Computed values

compound, space group, case, method, remark, result
Ca2Ni2Zn, Immm, "(100) surface, 8.2 Å film", HSE03, -, density of states N(E) averaged over approximately EF ± 0.2 eV 0.462 states/eV per atom
(10-10) SrAu2In surface, P6_3/mmc, d_slab = 8.3 Å, r²SCAN+SOC, -, density of states N(E) averaged over approximately EF ± 0.2 eV 0.632 states/eV per atom
TaWMo2P4, P3m1, "(11-20) surface, 4.8 Å film", vdW-DF3-opt1, -, density of states N(E) averaged over approximately EF ± 0.2 eV 0.505 states/eV per atom
MgScCu2Ga2, P-3m1, -, HISS+SOC, -, density of states N(E) averaged over approximately EF ± 0.2 eV 0.319 states/eV per atom
NbSn2, I4/mcm, "(100) surface, 10.3 Å film", DFT (r2SCAN), -, density of states N(E) averaged over approximately EF ± 0.2 eV 0.878 states/eV per atom
V2WRh, P4/mmm, -, HISS+SOC, -, density of states N(E) averaged over approximately EF ± 0.2 eV 0.775 states/eV per atom
HfPt2Au, -, "(110) film, about 12 Å thick, with Ag for the outermost Au", DFT (r2SCAN), -, density of states N(E) averaged over approximately EF ± 0.2 eV 0.339 states/eV per atom
CaRu2C2, I4/mmm, "(100) surface, 5.7 Å film", HISS+SOC, -, density of states N(E) averaged over approximately EF ± 0.2 eV 0.352 states/eV per atom
(110) In2GeSTe2 surface, I4mm, d_slab = 8.9 Å, DFT-LDA, doubtful: the cell's symmetry or starting geometry may have kept it from a lower structure, density of states N(E) averaged over approximately EF ± 0.2 eV 0.376 states/eV per atom
Pt4Pd5Zn4, -, "film with its surfaces parallel to the (110) planes, approximately 14 Å thick, indexed in the ordered unit cell, with Au on the outermost Pt sites", DFT (r2SCAN), -, density of states N(E) averaged over approximately EF ± 0.2 eV 0.454 states/eV per atom
Mg2YNi, -, "film with its surfaces parallel to the (001) planes, approximately 12 Å thick, indexed in the ordered unit cell, with Zn on the outermost Mg sites", DFT (r2SCAN), -, density of states N(E) averaged over approximately EF ± 0.2 eV 0.546 states/eV per atom
Sc5Se4S, I4/m, -, rMS-RPBEl, -, density of states N(E) averaged over approximately EF ± 0.2 eV 0.413 states/eV per atom
Ta4Ga2C, -, "film with its surfaces parallel to the (100) planes, approximately 7 Å thick, indexed in the ordered unit cell, with Nb on the outermost Ta sites", DFT (PBEsol), -, density of states N(E) averaged over approximately EF ± 0.2 eV 0.739 states/eV per atom
CoPt2Cu, R3m, "(11-20) surface, 8.0 Å film", r²SCAN+rVV10, -, density of states N(E) averaged over approximately EF ± 0.2 eV 0.700 states/eV per atom; largest on-site spin moment 2.209 μ_B
(11-20) LiYbPb surface, P-6m2, d_slab = 4.8 Å, hybrid DFT (HSE06), -, density of states N(E) averaged over approximately EF ± 0.2 eV 0.588 states/eV per atom
RbSmSe2, R-3m, -, DFT (PBEsol), -, density of states N(E) averaged over approximately EF ± 0.2 eV 2.285 states/eV per atom; average vF 0.508 10⁵ m/s; spin polarization around the Fermi energy 99.99 %; largest on-site spin moment 5.315 μ_B
(001) HfGe surface, Cmcm, d_slab = 9.6 Å, DFT (r2SCAN), -, density of states N(E) averaged over approximately EF ± 0.2 eV 0.262 states/eV per atom
(001) CoNi2 surface, Immm, d_slab = 3.7 Å, hybrid DFT (HSE06), "doubtful: the cells may be in different spin or electronic states, so their differences needn't come from the stated change", density of states N(E) averaged over approximately EF ± 0.2 eV 0.305 states/eV per atom; spin polarization around the Fermi energy -25.19 %; largest on-site spin moment 2.151 μ_B
ScInO, R-3m, "(10-11) surface, 11.8 Å film", hybrid DFT (HSE06), doubtful, density of states N(E) averaged over approximately EF ± 0.2 eV 0.197 states/eV per atom
(11-20) CoPt2Ni3 surface, P3m1, d_slab = 5.3 Å, DFT (PBEsol), -, density of states N(E) averaged over approximately EF ± 0.2 eV 1.557 states/eV per atom; spin polarization around the Fermi energy -74.65 %; largest on-site spin moment 2.002 μ_B
PtPd5, C2/m, "(100) surface, 9.0 Å film", DFT (r2SCAN), -, density of states N(E) averaged over approximately EF ± 0.2 eV 2.009 states/eV per atom
(110) Au5Ag2 surface, C2/c, d_slab = 9.3 Å, SG4, -, density of states N(E) averaged over approximately EF ± 0.2 eV 0.299 states/eV per atom
Ag2AlTe3, Cc, "(010) surface, 19.9 Å film", HISS, -, density of states N(E) averaged over approximately EF ± 0.2 eV 0.507 states/eV per atom
HfIn2, -, "(010) film, about 14 Å thick, with Al for the outermost In", HISS, -, density of states N(E) averaged over approximately EF ± 0.2 eV 0.272 states/eV per atom
(100) Zr3Al2 surface, P4_2/mnm, d_slab = 7.6 Å, DFT (r2SCAN), -, density of states N(E) averaged over approximately EF ± 0.2 eV 1.176 states/eV per atom
Sr2ZnGeN, P21/m, "(010) surface, 9.4 Å film", DFT (r2SCAN), -, density of states N(E) averaged over approximately EF ± 0.2 eV 0.700 states/eV per atom
YbHg, Pm-3m, "(110) surface, 15.6 Å film", hybrid DFT (HSE06), doubtful, density of states N(E) averaged over approximately EF ± 0.2 eV 0.557 states/eV per atom
(11-20) UPt surface, R-3m, d_slab = 5.7 Å, DFT (PBEsol), -, density of states N(E) averaged over approximately EF ± 0.2 eV 2.294 states/eV per atom; spin polarization around the Fermi energy 38.08 %; largest on-site spin moment 1.513 μ_B
(100) V2PtSi2 surface, P4/mbm, d_slab = 9.3 Å, DFT (PBEsol), -, density of states N(E) averaged over approximately EF ± 0.2 eV 0.915 states/eV per atom
(110) PtPd3Au2 surface, P4/mmm, d_slab = 11.9 Å, DFT (r2SCAN), -, density of states N(E) averaged over approximately EF ± 0.2 eV 1.160 states/eV per atom
Heusler Rh2NiSn, -, -, DFT (PBEsol), -, density of states N(E) averaged over approximately EF ± 0.2 eV 1.280 states/eV per atom; average vF 1.870 10⁵ m/s; spin polarization around the Fermi energy -69.09 %; largest on-site spin moment 0.599 μ_B
TiNi3Zn2, P4/mmm, "(101) surface, 10.5 Å film", DFT (r2SCAN), -, density of states N(E) averaged over approximately EF ± 0.2 eV 0.707 states/eV per atom